DFT results

Compound  Symmetry  Case  Functional  Remark  Result
the aqueous cleavage of the Ta-O bond of TaO(OH)2-OTaO(OH)2 (a cluster model of Ta2O5) by HF2⁻  -  6 further explicit waters, etchant at 1 mol/L, a path on which the metal first binds the new group  r2SCAN-D4/SMD//B3LYP-D4  this method missed its lab check; the change with temperature is unreliable; rough, as its top isn't a saddle; the metal has fewer neighbors than in many solids, so may react far more easily than its film; the metal may hold too few waters; ωB97M-V's barriers on metals are below measured ones; forms with a further bridge, which can be much lower, were left out  log10(k_Eyring/s⁻¹) per bond at 80 °C with 1 mol/L etchant 3.5
bare amorphous Al₂O₃ substrate  -  N atom (bonded to 3 H, and to Al of the surface) of intact adsorbed NH3, coverage 0.90 per nm²  r2SCAN ΔSCF on r2SCAN+rVV10 geometries  one small patch, and a learned potential made the glass  binding energy Eb of the nitrogen 1s level with respect to the vacuum level of the surface without adsorbates (calibrated to one measured line) 407.71 eV
copper on W sites in the tetragonal WSi₂(110) / N-terminated TiN(111) coincidence interface  -  one solute atom per 0.71 nm², matched at 4:9 surface cells, rotated by 0.2°, TiN strained by 1.2% and 0.4%  DFT (r2SCAN)  not checked against measurements; an idealized interface, with no sites tried inside the TiN; the solute relaxes over 1 Å off that site  solute binding energy at the most stable site relative to a substitutional site in bulk WSi₂, negative if bound -2.72 eV
β-Si₃N₄  -  Rh in an interstitial position, charge -2, spin 1/2, about C3h symmetry, nucleus: N with 3 Si at 1.73 to 1.74 Å, 6.0 Å from the atom with the most spin, mean of 6 alike  hybrid DFT (HSE06)  this charge is never the stable one  smallest-magnitude principal value of the ¹⁴N hyperfine tensor 1.42 MHz; ¹⁴N principal hyperfine coupling constant (middle by magnitude) 1.42 MHz; A(¹⁴N) principal value (largest in magnitude) 1.67 MHz; core-polarization correction to the ¹⁴N Fermi-contact hyperfine coupling -0.03 MHz
In-As hydrolysis step in acidic wet etching of InAs (modeled by the In(OH)₂(H₂O)-AsH₂ cluster) with aqueous H₃O⁺  -  6 further explicit waters, etchant at 1 mol/L, hydrolysis  r2SCAN-D4/SMD//B3LYP-D4  this method missed its lab check; the change with temperature is unreliable; the metal has fewer neighbors than in many solids, so may react far more easily than its film; the metal may hold too few waters; ωB97M-V's barriers on metals are below measured ones  log10(k_Eyring/s⁻¹) per bond at 80 °C with 1 mol/L etchant 0.9; log10(k_Eyring/s⁻¹) per bond at 160 °C with 1 mol/L etchant 3.1
tantalum boride TaB₂  P6/mmm  C hopping between interstitial positions  r2SCAN+rVV10 on rescaled r2SCAN geometries  not checked against measurements; the real crystal is probably full of vacancies, unlike this ideal one  activation energy for migration in the (001) plane neglecting zero-point energy 0.64 eV; ZPE-corrected (001) in-plane migration barrier (ZPE from r2SCAN) 0.59 eV
zinc blende GeSi  F4̄3m  Fe in an interstitial position, ordered model, neutral, 2 unpaired electrons  HSE06 (partly with r2SCAN force constants) + T-matrix  not checked against measurements; leaves out scattering by the defect's spin or reorientation; from a small supercell, whose images affect the defect strongly; the real, disordered material conducts heat much less well  lowest resonant phonon-scattering frequency, sharp or broad, from the scattering phase shifts 4.7 THz
aqueous Ti-O scission with HF as the etching species (Ti(OH)₃-OTi(OH)₃ cluster for TiO₂)  -  1 further explicit water, etchant at 1 mol/L, an alternative to the lowest path found, a path on which the metal first binds the new group  ωB97M-V/C-PCM//B3LYP-D4  this method missed its lab check; the metal has fewer neighbors than in many solids, so may react far more easily than its film; the metal may hold too few waters; ωB97M-V's barriers on metals are below measured ones; forms with a further bridge, which can be much lower, were left out  Gibbs free energy of activation ΔG‡ at 25 °C for the greatest climb from the reactants or any previously reached minimum 69.1 kJ/mol
amorphous As2Se3  -  reaction As-As + H2 → As-H + H-As of one molecule with one As-As bond, at one 2.54 Å bond picked for a low product, with the attacked As bonded to 2 Se and 1 As, and the leaving As to 2 Se and 1 As at angles of 84° and 114° to the bond  r2SCAN+rVV10  a learned potential made the glass  ZPVE contribution to the reactant-complex energy (w.r.t. the infinitely separated molecule and glass) 0.08 eV; ΔZPE of reaction (vs. free molecule + bare glass) 0.14 eV
vacancy on the Ga site near the interface of SiO₂ on both polar surfaces of Al₀.₂₅Ga₀.₇₅N  -  0.8 Å into the Al0.25Ga0.75N from interface 1, the metal face, (0001), of Al0.25Ga0.75N against SiO2, at a site bonded to 3 N + 1 O  hybrid DFT (HSE06)  one site in one model; the defect moves or rebonds away from this site  total spin magnetic moment (q = +3) 0.00 μ_B; closest N–N distance across the vacancy at charge +3 1.09 Å
amorphous In-Ga oxide (In:Ga = 2:1)  -  In atom (bonded to 6 O; 3.30 Å from the defect) at interstitial H (charge +1; as a hydroxyl; nearest metals In at 2.5 Å, In at 2.6 Å, In at 2.7 Å, In at 2.7 Å and Ga at 3.2 Å)  DFT (r2SCAN)  not checked against measurements; a learned potential made the glass; without the cell's charged background, about 0.2 eV higher per unit of positive charge; with the core hole its sign may differ  In 1s binding energy shift without final-state effects, relative to the In average in the defect-free film 0.47 eV; In 1s binding energy shift in the initial-state approximation, relative to the same atom without the defect 0.09 eV
amorphous In-Ga oxide (In:Ga = 1:2)  -  In atom (with a share of the trapped electrons; neighbours O at 2.15, 2.23, 2.25 and 2.31 Å; nearest metal Ga at 2.74 Å; 1.59 Å from the defect) at an O vacancy (charge 0; the missing O was bonded to 1 In and 2 Ga; nearest metals In at 1.6 Å, Ga at 1.7 Å, Ga at 2.4 Å, Ga at 3.2 Å and Ga at 3.7 Å)  LAK on r2SCAN geometries  such values missed their lab check, which had only other elements; a learned potential made the glass  ¹¹⁵In C_Q 237 MHz; quadrupolar asymmetry parameter ηQ 0.47